Simulation summary

Formula & Space group & Case & Functional & Result \\
\hline
SiH3(NEt2) adsorbed on fluorinated α-Al2O3(0001), with 15.3 bridging F per nm² & - & coverage 0.73 per nm², intact & r²SCAN+rVV10 & surface distortion energy 0.01 eV; adsorbate distortion energy 0.04 eV; interaction energy of adsorbate and substrate frozen in their adsorbed geometries -0.49 eV; change in nonlocal dispersion energy on adsorption -0.35 eV \\
gallium nitride & P6$_{3}$mc & ordered Al-for-Ga substitution (1 per 4 Ga sites), wurtzite structure, neutral Ga3AlN4 cell of symmetry P3m1, Al fills whole (0001) planes, in shear on (10-10) along [-12-10], other stresses relaxed & DFT (r2SCAN) & strain energy at 1.4% shear strain 0.8 meV/atom; strain energy at 3.5% shear strain 5.0 meV/atom; strain energy at 7% shear strain 20.1 meV/atom; strain energy at 10.5% shear strain 44.5 meV/atom; strain energy at 14% shear strain 77.3 meV/atom; strain energy at 17.5% shear strain 117.3 meV/atom \\